Crystal & Space group & Case & Theory & Result \\
\hline
Ti$_3$V$_3$MoCo & R$\bar{3}$ & - & SG4 & density of electronic states g(E) within roughly 0.4 eV on either side of the Fermi level 1.214 states/eV per atom \\
Zr$_5$S$_6$Te$_4$ & P3m1 & - & rev-vdW-DF2 & density of electronic states g(E) within roughly 0.4 eV on either side of the Fermi level 0.321 states/eV per atom \\
Ti$_2$NbMoS$_8$ & Pmm2 & ε = +2% along [100], all other strain components zero & optB88-vdW & density of electronic states g(E) within roughly 0.4 eV on either side of the Fermi level 0.518 states/eV per atom \\
Ag$_3$CuBr$_8$ & R$\bar{3}$m & under 4 GPa pressure & AM05 & density of electronic states g(E) within roughly 0.4 eV on either side of the Fermi level 0.813 states/eV per atom \\
Pb2Bi2Te5 & P-3m1 & - & DFT-LDA & density of electronic states g(E) within roughly 0.4 eV on either side of the Fermi level 0.402 states/eV per atom \\
Sr3Fe2SnSe9 & P-3m1 & - & DFT (PBEsol) & density of electronic states g(E) within roughly 0.4 eV on either side of the Fermi level 0.667 states/eV per atom; spin polarisation near the Fermi level -5.63 %; maximum site-projected spin moment 2.202 μB \\
TaNbVWTe$_8$ & Cm & +4.5% (100) biaxial strain & rVV10 & density of electronic states g(E) within roughly 0.4 eV on either side of the Fermi level 0.640 states/eV per atom; spin polarisation near the Fermi level -8.37 %; maximum site-projected spin moment 1.405 μB; strain energy 36.17 meV/atom; avg. in-plane stress (+ = tension) 4.478 GPa \\
FeRhO$_4$ & Imm2 & - & DFT (r2SCAN) & density of electronic states g(E) within roughly 0.4 eV on either side of the Fermi level 0.375 states/eV per atom; spin polarisation near the Fermi level -6.75 %; maximum site-projected spin moment 1.609 μB \\
Mg$_2$GdNi$_9$ & R$\bar{3}$m & - & DFT (PBEsol) & density of electronic states g(E) within roughly 0.4 eV on either side of the Fermi level 1.071 states/eV per atom; maximum site-projected spin moment 6.808 μB \\
MnNi5Cu6 & Immm & at 9 GPa & DFT (r2SCAN) & density of electronic states g(E) within roughly 0.4 eV on either side of the Fermi level 0.811 states/eV per atom; spin polarisation near the Fermi level -40.46 %; maximum site-projected spin moment 3.760 μB \\
NbW$_3$S$_4$Se$_4$ & P$\bar{6}$m2 & - & LAK & density of electronic states g(E) within roughly 0.4 eV on either side of the Fermi level 0.200 states/eV per atom \\
Hf$_4$MoS$_8$Te$_2$ & P3m1 & - & MVS & density of electronic states g(E) within roughly 0.4 eV on either side of the Fermi level 0.325 states/eV per atom \\
Sc$_3$SnC$_2$ & P6$_3$/mmc & - & DFT-LDA & density of electronic states g(E) within roughly 0.4 eV on either side of the Fermi level 0.554 states/eV per atom \\
HgInGa$_4$S$_8$ & P$\bar{4}$2m & - & hybrid DFT (HSE06) & density of electronic states g(E) within roughly 0.4 eV on either side of the Fermi level 0.167 states/eV per atom \\
Fe$_5$CoMn$_6$ & Immm & - & DFT (r2SCAN) & density of electronic states g(E) within roughly 0.4 eV on either side of the Fermi level 0.720 states/eV per atom; spin polarisation near the Fermi level -57.18 %; maximum site-projected spin moment 3.717 μB \\
BaSrPt$_2$Si$_2$ & P$\bar{6}$m2 & - & DFT (PBEsol) & density of electronic states g(E) within roughly 0.4 eV on either side of the Fermi level 0.713 states/eV per atom \\